Calculated properties

formula & space group & theory & electronic density of states N(E_F) with SO coupling [per eV per atom] \\
\hline
La3AlSn & No. 12 & r2SCAN & 0.56 \\
La4IrTeSe2 & No. 10 & r2SCAN+rVV10 & 0.59 \\